Nb₂BN in Cmcm by DFT (PBE) => B0 285 GPa
sodium rhodium platinum boride (NaRhPtB₂) in Fdd2 by DFT (PBE) => V/N 14 Å³ per atom